r²SCAN+U predicts that monoclinic NaCo3O6 (C2) has an atomic volume of 11.4 Å³/atom. r²SCANh predicts that Ba<sub>15</sub>SnTe<sub>8</sub>O<sub>40</sub> (#1) has a calculated band-gap energy of 3.68 eV. r2SCAN gives ScAlCO (#166) an E<sub>f</sub> of -1.92 eV atom⁻¹. r2SCAN predicts that AgCd<sub>2</sub>InS<sub>4</sub> (#8) has an atomic volume of 25.0 Å³/atom. r2SCAN predicts that interstitial Se in Pd6Ag3Te (P21/m) (remark: with the framework broken) has a Se binding energy (one added atom) of -1.17 eV. r2SCAN gives Mn<sub>6</sub>AlGe (#123) an atomic volume of 14.0 Å³/atom. G₀W₀@r²SCAN, before the exciton predicts that PbMg<sub>8</sub>Cd<sub>3</sub>S<sub>12</sub> (#1) has a calculated G0W0 band gap without excitonic effects of 3.28 eV. Experimentally, Ag2GeS3 (Cmc21) has a density of 4.828 g/cm³ (orthorhombic, calculated from lattice parameters, X-ray). r2SCAN gives Ag2GeS3 (Cmc21) a mass per unit volume of 4.76 g/cm3, a signed distance to the hull of all other phases (positive above) of 0 meV/atom and a crystal binding energy relative to isolated atoms of 3.38 eV atom⁻¹. r2SCAN gives the (210) La<sub>2</sub>SnO<sub>5</sub> surface (#62) a surface energy γ of 0.77 J m-2. r2SCAN gives ScRuZn<sub>2</sub> (#139) an atomic volume of 14.9 Å³/atom. HSE06 (on a learned potential's structures, which DFT didn't relax again where its forces were small, with any size correction from that potential's own relaxations, and in HSE06's lattice) gives perovskite lanthanum yttrium oxide a HSE06 migration barrier of interstitial Cu along the lowest-energy path of 0.298 eV. r2SCAN predicts that Co<sub>2</sub>Ni (#139) has a maximum magnetic moment on an individual atom of 1.98 μB, a net magnetization of 1.61 T, a Fermi-level spin polarization magnitude of 64 % and a ferromagnetic stabilization energy relative to the lowest competing magnetic order of 64 meV per magnetic atom. r2SCAN gives Fe3Pt4Ag (P4/mmm) a maximum magnetic moment on an individual atom of 3.33 μB, a net magnetization of 1.11 T, a Fermi-level spin polarization magnitude of 52 % and a ferromagnetic stabilization energy relative to the lowest competing magnetic order of 5 meV per magnetic atom. r²SCAN+rVV10 predicts that orthorhombic LaScO3 (Pnma) has an interband spacing to the next-higher band at the electron band edge of 0.25 eV, a minimum VB1–VB2 splitting over states near the VBM of 0.00 eV, an effective hole mass m<sub>h</sub>* along the direction of smallest mass of 1.64 m0, a highest hole effective mass in any crystal direction of 3.68 m0, a depth of the highest opposite-spin valence state below the valence band maximum of 0.00 eV and an energy separation to the next band at the valence band maximum of 0.03 eV. HSE06 predicts that Mg<sub>2</sub>HfO<sub>4</sub> (#91) has an E<sub>f</sub> of -3.12 eV atom⁻¹. HSE06 gives magnesium metaborate (MgB<sub>2</sub>O<sub>4</sub>) (#15) a calculated band-gap energy of 8.81 eV.